Calculated properties

| Crystal | Space group | Functional | Shear modulus [GPa] | Young's modulus [GPa] | measured |
|---|---|---|---|---|---|
| Ga2GeSe | I-42d, no. 122 | DFT-r2SCAN | 35 | 89 | - |
| B2S2O9 | C2, no. 5 | r2SCAN+rVV10 | 42 | 94 | - |
| Fe2CoPt4Cu | P4mm | DFT-r2SCAN | 87 | 232 | - |
| Ba16WGe16Si15 | R3, no. 146 | DFT-r2SCAN | 31 | 77 | - |
| Ag2GeSeS2 | Cmc2_1, no. 36 | DFT-PBEsol | 16 | 44 | - |
| CaFe2O4-type SrIn2O4 | - | DFT-r2SCAN | 72 | 185 | - |
| Zr2NbB6 | P6/mmm, no. 191 | DFT-r2SCAN | 228 | 529 | - |
| Rb2MoSe4 | Pnma, no. 62 | r2SCAN+rVV10 | 10 | 24 | - |
| SrAuO2 | C2/m | DFT-r2SCAN | 35 | 93 | - |
| Ca5B3N6 | Im-3m, no. 229 | DFT-r2SCAN | 45 | 116 | - |
| Pd3Cd | I4/mmm | DFT-r2SCAN | 46 | 124 | - |
| NaErTi2O6 | Pmn2_1, no. 31 | DFT-r2SCAN | 88 | 227 | - |
| Y2RuZn4 | P4/nmm | DFT-r2SCAN | 54 | 137 | - |
| PtSe2 | R-3m | DFT-r2SCAN | 18 | 44 | - |
| Zr3Al | P6_3/mmc, no. 194 | DFT-r2SCAN | 49 | 126 | Zr3Al (L1_2, Pm-3m): Young's modulus = 135 GPa |
| Zn3BeSe4 | I-42m, no. 121 | r2SCAN+rVV10 | 35 | 90 | - |